When CuFeMn2Sr2P4 (No. 49) is calculated with r2SCAN, the site magnetic moment (max.) is 3.58 Bohr magnetons, the magnetization is 0.00 T, the magnitude of the spin polarization at the Fermi level is 0.0 % and the ferromagnetic stabilization energy relative to the lowest competing magnetic order is -377 meV per magnetic atom.

When Ta4EuC2N3 (No. 186) is calculated with r2SCAN, the site magnetic moment (max.) is 6.51 Bohr magnetons, the magnetization is 0.00 T, the magnitude of the spin polarization at the Fermi level is 0.0 % and the ferromagnetic stabilization energy relative to the lowest competing magnetic order is -4 meV per magnetic atom.